{"formula": "Ni5Cu3Zn3", "sg": "P1", "xc": "DFT (r2SCAN)", "interband imaginary permittivity ε″ at 0.5 eV": 85, "interband imaginary permittivity ε″ at 0.75 eV": 48, "interband imaginary permittivity ε″ at 1 eV": 35, "interband imaginary permittivity ε″ at 1.25 eV": 28, "interband imaginary permittivity ε″ at 1.5 eV": 23, "interband imaginary permittivity ε″ at 2 eV": 17}
{"formula": "RhNiCoV", "sg": "Pmmm", "xc": "DFT (r2SCAN)", "interband imaginary permittivity ε″ at 0.5 eV": 47, "interband imaginary permittivity ε″ at 0.75 eV": 51, "interband imaginary permittivity ε″ at 1 eV": 52, "interband imaginary permittivity ε″ at 1.25 eV": 56, "interband imaginary permittivity ε″ at 1.5 eV": 60, "interband imaginary permittivity ε″ at 2 eV": 51}
{"formula": "YSc3Zn2", "sg": "Pmc21", "xc": "DFT (r2SCAN)", "interband imaginary permittivity ε″ at 0.5 eV": 50, "interband imaginary permittivity ε″ at 0.75 eV": 49, "interband imaginary permittivity ε″ at 1 eV": 45, "interband imaginary permittivity ε″ at 1.25 eV": 34, "interband imaginary permittivity ε″ at 1.5 eV": 28, "interband imaginary permittivity ε″ at 2 eV": 17}
{"formula": "Mo6SrTe6", "sg": "P-6", "xc": "r2SCAN+rVV10", "interband imaginary permittivity ε″ at 0.5 eV": 0.08, "interband imaginary permittivity ε″ at 0.75 eV": 0.23, "interband imaginary permittivity ε″ at 1 eV": 1.7, "interband imaginary permittivity ε″ at 1.25 eV": 5.9, "interband imaginary permittivity ε″ at 1.5 eV": 7.7, "interband imaginary permittivity ε″ at 2 eV": 11}
{"formula": "Rh4CuGa3", "sg": "R-3m", "xc": "DFT (r2SCAN)", "interband imaginary permittivity ε″ at 0.5 eV": 23, "interband imaginary permittivity ε″ at 0.75 eV": 21, "interband imaginary permittivity ε″ at 1 eV": 23, "interband imaginary permittivity ε″ at 1.25 eV": 22, "interband imaginary permittivity ε″ at 1.5 eV": 20, "interband imaginary permittivity ε″ at 2 eV": 16}
{"formula": "Ca2AuZn2As3", "sg": "P63/mmc", "xc": "DFT (r2SCAN)", "interband imaginary permittivity ε″ at 3 eV": 16, "interband imaginary permittivity ε″ at 5 eV": 8.5}
{"formula": "SnIn3Ba", "sg": "Cmcm", "xc": "DFT (r2SCAN)", "interband imaginary permittivity ε″ at 3 eV": 14, "interband imaginary permittivity ε″ at 5 eV": 4.5}
{"formula": "VTa2C2", "sg": "C2/m", "xc": "DFT (r2SCAN)", "interband imaginary permittivity ε″ at 0.5 eV": 55, "interband imaginary permittivity ε″ at 0.75 eV": 37, "interband imaginary permittivity ε″ at 1 eV": 33, "interband imaginary permittivity ε″ at 1.25 eV": 30, "interband imaginary permittivity ε″ at 1.5 eV": 26, "interband imaginary permittivity ε″ at 2 eV": 18}